First-principles data

P42/mnm RuO2(100) on Fm-3m ZrN(100), fit 2 / r2SCAN+rVV10 / ideal work of separation (W_sep): 2.90 J m-2 / closest atomic contact across the interface: 1.94 Å / V_CPD: 3.65 eV
amorphous HfSiO4 covered by W3Os / r²SCAN (remark: a learned potential made the glass) / metal work function after separation from the dielectric: 4.27 eV / work of separation W_sep without relaxation: 2.04 J m-2
Ru(0001) covered by Nb2AlC(0001) / r2SCAN+rVV10 / ideal work of separation (W_sep): 5.87 J m-2 / closest atomic contact across the interface: 2.53 Å / V_CPD: -0.326 eV
1L-SbI3/1L-Bi2Te3 / r2SCAN+rVV10 with HSE06 band edges / conduction band step from Bi2Te3 to SbI3: 0.976 eV
MgO(100) covered by SrS2(112) / r2SCAN+rVV10 / ideal work of separation (W_sep): 0.697 J m-2 / closest atomic contact across the interface: 2.53 Å / interface dipole (ID): 0.491 eV
VIr3(110)/TiNb3O6(10-11) / r2SCAN+rVV10 with HSE06 band edges (remark: this method failed a lab check: a barrier's change between two metals on one substrate) / n-type Schottky barrier: 0.850 eV / p-type Schottky barrier: 0.499 eV
MoNiP [P-62m] / r²SCAN / incompressibility: 256 GPa
film of amorphous Sc2Sn2O7 on 4H-SiC / dielectric-dependent PBE0 (remark: a learned potential made the glass) / theoretical gate dielectric bandgap: 4.22 eV
1L-HfNBr/1L-CdPSe3 / r2SCAN+rVV10 with HSE06 band edges / conduction band step from CdPSe3 to HfNBr: -0.169 eV
WS2(0001) covered by WSi2(001) / r2SCAN+rVV10 (remark: this method failed a lab check: work of separation) / ideal work of separation (W_sep): 0.516 J m-2
GaAs0.9375P0.0625/Al0.125Ga0.875As (substrate: GaAs(001)) / HSE06 + spin-orbit coupling / conduction band step from GaAs0.9375P0.0625 to Al0.125Ga0.875As: 0.0361 eV / valence band step from Al0.125Ga0.875As to GaAs0.9375P0.0625: 0.0486 eV / theoretical bandgap of GaAs0.9375P0.0625: 1.35 eV / theoretical bandgap of Al0.125Ga0.875As: 1.44 eV
Co2B(101) covered by SiTe2(0001) / r2SCAN+rVV10 / ideal work of separation (W_sep): 1.85 J m-2 / closest atomic contact across the interface: 2.38 Å / V_CPD: 0.346 eV